Calculated properties

* BaPt2Ga2 [I4/mmm], on the lattice of BaAu2Ga2: revTPSS density of states within about 0.2 eV of the Fermi level 0.551 states/eV per atom
* YPd2Ga [P63/mmc], at 9 GPa: MN12-SX density of states within about 0.2 eV of the Fermi level 0.417 states/eV per atom
* AuAgIn3Sn [Pmm2]: DFT (PBEsol) density of states within about 0.2 eV of the Fermi level 0.362 states/eV per atom
* VPt [P4/mmm], +4.5% biaxial strain in the (100) plane: DFT (LDA) density of states within about 0.2 eV of the Fermi level 0.796 states/eV per atom, mean Fermi velocity 4.254 10⁵ m/s, energy relative to the unstrained cell 100.6 meV/atom, mean in-plane stress, positive in tension 24.31 GPa
* CuAg2SiS4 [I-4]: DFT (r2SCAN) density of states within about 0.2 eV of the Fermi level 0.790 states/eV per atom
* RuGe2 [C2/m], at 10 gigapascals: MGGAC (remark: doubtful: the average over energy may be far from the value at the Fermi level itself, and can even change the other way) density of states within about 0.2 eV of the Fermi level 0.147 states/eV per atom
* Co2MoTi2Ta [Fmm2]: GAM density of states within about 0.2 eV of the Fermi level 1.134 states/eV per atom
* Al3Ru2 [I4/mmm]: r2SCAN+rVV10 density of states within about 0.2 eV of the Fermi level 0.249 states/eV per atom
* AgZnSn [F-43m]: DFT (PBEsol) density of states within about 0.2 eV of the Fermi level 0.345 states/eV per atom, mean Fermi velocity 11.49 10⁵ m/s, shear modulus (Hill average) 11.11 GPa, Young's modulus (Hill average) 31.67 GPa, elastic constant C11 77.83 GPa, elastic constant C12 67.17 GPa
* InPd2Mn [Fm-3m], +0.75% equibiaxial strain in (001): DFT (r2SCAN) density of states within about 0.2 eV of the Fermi level 0.410 states/eV per atom, mean Fermi velocity 8.558 10⁵ m/s, spin polarisation near the Fermi level -17.73 %, largest spin moment on one atom 4.314 μB, energy relative to the unstrained cell 0.227 meV/atom, mean in-plane stress, positive in tension 0.365 GPa [measured: unstrained InPd2Mn (cubic, Fm-3m): ordered moment = 4.3 μB (for Mn, 4.2 K)]
* Si3C [P63mc]: DFT (r2SCAN) density of states within about 0.2 eV of the Fermi level 0.134 states/eV per atom
* AuZr2Y [P4mm]: SCAN density of states within about 0.2 eV of the Fermi level 0.966 states/eV per atom, mean Fermi velocity 2.453 10⁵ m/s
* Pd3W [I4/mmm]: hybrid DFT (HSE06) density of states within about 0.2 eV of the Fermi level 0.490 states/eV per atom, mean Fermi velocity 5.320 10⁵ m/s
* Re8Mo [I4/mmm]: vdW-DF-cx density of states within about 0.2 eV of the Fermi level 1.044 states/eV per atom
* TaNi2As2 [P-3m1]: DFT (r2SCAN) density of states within about 0.2 eV of the Fermi level 0.413 states/eV per atom, Drude plasma energy (mean over directions) 4.193 eV, Drude plasma energy (in the basal plane) 4.231 eV, Drude plasma energy (along c) 4.116 eV, resistivity times mean free path, ρλ (mean over directions) 14.95 10⁻¹⁶ Ω m², resistivity times mean free path, ρλ (in the basal plane) 15.16 10⁻¹⁶ Ω m²
* CuSr2S3 [Immm]: DFT (PBEsol) density of states within about 0.2 eV of the Fermi level 0.112 states/eV per atom
* CaY3 [P4/mmm]: DFT (PBEsol) density of states within about 0.2 eV of the Fermi level 1.629 states/eV per atom, mean Fermi velocity 2.107 10⁵ m/s, Drude plasma energy (mean over directions) 2.778 eV, Drude plasma energy (in the basal plane) 2.870 eV, Drude plasma energy (along c) 2.585 eV, resistivity times mean free path, ρλ (mean over directions) 18.01 10⁻¹⁶ Ω m²
* PbZn5 [R32], lattice parameters set to Ni5Pb values: hybrid DFT (HSE06) density of states within about 0.2 eV of the Fermi level 0.277 states/eV per atom
* AgSc2Mg [Fm-3m], lattice parameters set to MgY2Ag values: AM05 density of states within about 0.2 eV of the Fermi level 1.277 states/eV per atom, mean Fermi velocity 2.704 10⁵ m/s
* Al2AgNi [Fm-3m]: hybrid DFT (HSE06) density of states within about 0.2 eV of the Fermi level 0.182 states/eV per atom, mean Fermi velocity 13.67 10⁵ m/s, shear modulus (Hill average) 43.79 GPa, Young's modulus (Hill average) 118.6 GPa, elastic constant C11 161.7 GPa, elastic constant C12 122.8 GPa
* MgZn2Ga3 [Cmmm]: DFT (PBEsol) density of states within about 0.2 eV of the Fermi level 0.346 states/eV per atom
* Mn3FeNi2 [P4/mmm], +3% biaxial strain in the (110) plane, other dimensions held: DFT (PBEsol) density of states within about 0.2 eV of the Fermi level 0.875 states/eV per atom, spin polarisation near the Fermi level 9.85 %, largest spin moment on one atom 3.519 μB, energy relative to the unstrained cell 24.93 meV/atom, mean in-plane stress, positive in tension 11.07 GPa
* Rh5Mo3 [Amm2]: r2SCAN+SOC (remark: doubtful: the average over energy may be far from the value at the Fermi level itself, and can even change the other way) density of states within about 0.2 eV of the Fermi level 0.794 states/eV per atom
* L12 MnPd3 [Pm-3m]: DFT (PBEsol) density of states within about 0.2 eV of the Fermi level 1.054 states/eV per atom, mean Fermi velocity 3.090 10⁵ m/s, spin polarisation near the Fermi level 1.83 %, largest spin moment on one atom 3.934 μB [measured: MnPd3 (phase not stated): ordered moment = 4 μB (for Mn, neutron diffraction)]
* ZnCu3 [Pmm2]: DFT (r2SCAN) density of states within about 0.2 eV of the Fermi level 0.251 states/eV per atom, mean Fermi velocity 10.32 10⁵ m/s, Drude plasma energy (mean over directions) 8.322 eV, resistivity times mean free path, ρλ (mean over directions) 8.063 10⁻¹⁶ Ω m²
* Zn5Zr [Cmmm]: DFT (PBEsol) density of states within about 0.2 eV of the Fermi level 0.362 states/eV per atom, shear modulus (Hill average) 54.66 GPa, Young's modulus (Hill average) 139.5 GPa, Poisson's ratio (Hill average) 0.276, longitudinal speed of sound in a polycrystal 4.838 km/s, transverse speed of sound in a polycrystal 2.691 km/s
* RuMo [Pmma]: DFT (LDA) density of states within about 0.2 eV of the Fermi level 1.219 states/eV per atom, mean Fermi velocity 3.625 10⁵ m/s
* WTi3C4 [Pmm2]: DFT (PBEsol) density of states within about 0.2 eV of the Fermi level 0.786 states/eV per atom
* AgNiSc2 [Fm-3m]: DFT (PBEsol) density of states within about 0.2 eV of the Fermi level 0.763 states/eV per atom, mean Fermi velocity 4.750 10⁵ m/s, shear modulus (Hill average) 33.96 GPa, Young's modulus (Hill average) 92.00 GPa, elastic constant C11 142.4 GPa, elastic constant C12 86.88 GPa
* iridium(IV) oxide (IrO2) [P42/mnm], uniaxial strain ∥ [001]: +1.5%: MS-B86bl density of states within about 0.2 eV of the Fermi level 0.489 states/eV per atom, energy relative to the unstrained cell 3.802 meV/atom, uniaxial stress, positive in tension 7.643 GPa
* TaLaSbO [P4/nmm]: WC density of states within about 0.2 eV of the Fermi level 0.594 states/eV per atom
* Ru2SrSi2 [I4/mmm]: DFT (r2SCAN) density of states within about 0.2 eV of the Fermi level 0.386 states/eV per atom, Drude plasma energy (mean over directions) 2.937 eV, Drude plasma energy (in the basal plane) 3.096 eV, Drude plasma energy (along c) 2.587 eV, resistivity times mean free path, ρλ (mean over directions) 25.65 10⁻¹⁶ Ω m², resistivity times mean free path, ρλ (in the basal plane) 22.98 10⁻¹⁶ Ω m²